With r2SCAN+rVV10, we obtain for zirconium at the scandium position (site 1 of 2) in Y2Sc3N5 (C2/m) (substitution level 1/9) (remark: doubtful: it includes the strain energy of another functional's geometry) an energy of substitution of -0.36 eV.
Calculations on a neutral missing oxygen atom (next to 3 Pd) in Mg2Pd3O8 (P6_3mc) (26-atom simulation cell, with respect to the elemental phases) with revPBE (remark: doubtful: it includes the strain energy of another functional's geometry) yield an E_form of 1.02 eV.
With DFT (PBE), we obtain for silver at the magnesium position in MgRuSn4 (I4/mcm) (substitution level 1/4) an energy of substitution of 0.55 eV.
With DFT (r2SCAN), we obtain for Ba2LaTaO6 (Pm) an a-axis lattice constant of 4.069 angstrom, a b of 7.985 angstrom and a unit cell dimension c of 5.571 angstrom.
Calculations on CdSnPAs (R3m) with DFT (PBEsol) (remark: without LO-TO splitting) yield a top zone-centre optical mode of 279 1/cm.
Calculations on a neutral missing mercury atom (next to 1 S and 3 Te) in ordered HgS0.5Te0.5 (P6_3mc) (32 atoms per supercell) with DFT (r2SCAN) yield an average displacement of first-nearest-neighbor atoms away from the defect site of -0.299 angstrom and a maximum displacement of a host atom from its unrelaxed position of 0.337 angstrom.
Calculations on the (11-20) surface of TaNbC2 (R-3m) (6.3 Å film) with DFT (r2SCAN) yield a surface energy of 3.32 J m-2.
With DFT (r2SCAN), we obtain for arsenic at the phosphorus position (site 3 of 3) in Sr2Cu6P5 (I4/mmm) (doped with 20% arsenic) a density of states N(E) averaged over approximately E_F ± 0.4 eV of 0.221 states/eV per atom.
Calculations on a neutral Ag vacancy in YAu4Ag (F-43m) (24-atom cell) with DFT-LDA yield a density of states N(E) averaged over approximately E_F ± 0.4 eV of 0.444 states/eV per atom.
Calculations on a Te5Se(100) slab (C2) (11.7 Å thick film) with DFT-LDA yield an EA of 4.74 eV.
With DFT (PBEsol), we obtain for a neutral missing silicon atom in chalcopyrite MgSiP2 (32-atom simulation cell, with respect to the elemental phases) an E_form of 3.77 eV.
Calculations on an A-La2O3(0001) slab (12.1 Å thick film) with DFT (PBE) yield a VBM depth below vacuum of 5.49 eV.